DFT results

With r2SCAN+U, we obtain for triclinic Fe$_2$B$_2$O$_5$ (#2) a m$_{spin}$(Fe) of 3.43 Bohr magnetons.